First-principles data

Within hybrid DFT (HSE06), Sr5H2Si2O8 [P21/c] is found to have a formation energy from the elements of -2.65 eV per atom.
orthorhombic potassium cyanide [Pmmn] was studied in r²SCAN+rVV10, where its formation energy from the elements equals -0.38 eV per atom. Experimentally, KCN (Fm-3m) has a formation enthalpy of -113 kJ/mol, or -0.3904 eV/atom (298 K).
Within DFT (r2SCAN), Zr6Sn16TaTcO48 [P-31m] is found to have a formation energy from the elements of -2.26 eV per atom.
monoclinic Cs2La2Ti3O10 [P2_1/c] was studied in DFT (r2SCAN), where its formation energy from the elements equals -3.29 eV per atom.